{"compound": "PbV2O7", "space_group": "#167", "system": "element: O, face: (1 1 0)", "method": "r²SCAN+U", "E_f(V_O) at the surface [eV]": -0.41}
{"compound": "TiV4O12", "space_group": "P213", "system": "element: O", "method": "r²SCAN+U", "E_f(V_O) at the surface [eV]": 0.15}
{"compound": "NiIn5V6O24", "space_group": "#2", "system": "element: O", "method": "r²SCAN+U", "E_f(V_O) at the surface [eV]": -0.38}
{"compound": "LiLa2FeO6", "space_group": "R-3", "system": "element: O, u: Fe 1", "method": "r²SCAN+U with 1 eV on Fe", "E_f(V_O) at the surface [eV]": 1.34}
{"compound": "PuV2O7", "space_group": "#205", "system": "element: O", "method": "r²SCAN", "E_f(V_O) at the surface [eV]": 3.14}
{"compound": "NiIn3V4O16", "space_group": "#12", "system": "element: O", "method": "r²SCAN+U", "E_f(V_O) at the surface [eV]": 1.47}
{"compound": "FeAsO4·H2O", "space_group": "#15", "system": "element: O", "method": "r²SCAN+U", "E_f(V_O) at the surface [eV]": 1.51}
{"compound": "TiV2MoO10", "space_group": "#4", "system": "element: O", "method": "r²SCAN+U", "E_f(V_O) at the surface [eV]": 2.90}
{"compound": "LiCrVO4", "space_group": "Imma", "system": "element: O", "method": "r²SCAN+U", "E_f(V_O) at the surface [eV]": 4.14}
{"compound": "Sr2MgCrO6", "space_group": "#225", "system": "element: O", "method": "r²SCAN+U", "E_f(V_O) at the surface [eV]": 0.11}
{"compound": "Ni7O8", "space_group": "#225", "system": "element: O", "method": "r²SCAN+U", "E_f(V_O) at the surface [eV]": 2.14}
{"compound": "FeTi4Sn3O16", "space_group": "#12", "method": "r²SCAN+U", "E_f(V_O) at the surface [eV]": -1.13}
{"compound": "NaBiV2O8", "space_group": "C2/m", "system": "element: O", "method": "r²SCAN+U", "E_f(V_O) at the surface [eV]": 0.67}
{"compound": "NaLa2FeO6", "space_group": "P21/c", "system": "element: O, face: (1 0 1)", "method": "r²SCAN+U", "E_f(V_O) at the surface [eV]": 0.57}
{"compound": "TlFeO3", "space_group": "#62", "system": "element: O", "method": "r²SCAN+U", "E_f(V_O) at the surface [eV]": 0.80}
{"compound": "BaTa2O6", "space_group": "Cmcm", "method": "r²SCAN", "E_f(V_O) at the surface [eV]": 5.28}
{"compound": "KBa5BiZn3Ge5O21", "space_group": "#4", "system": "element: O, face: (0 0 1)", "method": "r²SCAN", "E_f(V_O) at the surface [eV]": 1.84}
{"compound": "Ni2TiSi2O8", "space_group": "#7", "system": "element: O", "method": "r²SCAN+U", "E_f(V_O) at the surface [eV]": 4.59}
{"compound": "Sr2NiSbO6", "space_group": "#87", "system": "element: O, face: (0 0 1)", "method": "r²SCAN", "E_f(V_O) at the surface [eV]": 1.29}
{"compound": "Li3FeO4", "space_group": "#13", "system": "element: O, face: (1 0 0)", "method": "r²SCAN+U", "E_f(V_O) at the surface [eV]": 0.10}
{"compound": "Ba3FeW2O12", "space_group": "C2/c", "system": "element: O", "method": "r²SCAN+U", "E_f(V_O) at the surface [eV]": 0.53}
{"compound": "Ni3O4", "space_group": "#65", "system": "element: O", "method": "r²SCAN+U", "E_f(V_O) at the surface [eV]": 1.57}
{"compound": "La5V2O12", "space_group": "C2", "method": "r²SCAN+U", "E_f(V_O) at the surface [eV]": 3.61}
{"compound": "BiMgTaO6", "space_group": "#113", "system": "element: O", "method": "r²SCAN", "E_f(V_O) at the surface [eV]": -0.23}
{"compound": "Ba5VMo4O20", "space_group": "P-1", "system": "element: O", "method": "r²SCAN+U", "E_f(V_O) at the surface [eV]": -1.50}
{"compound": "MnTi2O6", "space_group": "P42/mnm", "system": "element: O, u: Mn 0.7", "method": "r²SCAN+U with 0.7 eV on Mn", "E_f(V_O) at the surface [eV]": -0.20}
{"compound": "Ba4AgMo5O20", "space_group": "#2", "system": "element: O", "method": "r²SCAN+U", "E_f(V_O) at the surface [eV]": -0.11}
{"compound": "FeVO4", "space_group": "#2", "system": "element: O", "method": "r²SCAN+U", "E_f(V_O) at the surface [eV]": 3.92}
{"compound": "Zn2VO4", "space_group": "#74", "system": "element: O, face: (1 1 0)", "method": "r²SCAN+U", "E_f(V_O) at the surface [eV]": 2.74}
{"compound": "GeV2MoO10", "space_group": "#2", "method": "r²SCAN+U", "E_f(V_O) at the surface [eV]": 1.03}
{"compound": "HgVO3", "space_group": "#62", "system": "element: O", "method": "r²SCAN+U", "E_f(V_O) at the surface [eV]": 2.39}
{"compound": "La2MgMoO6", "space_group": "#14", "system": "element: O", "method": "r²SCAN+U", "E_f(V_O) at the surface [eV]": 4.14}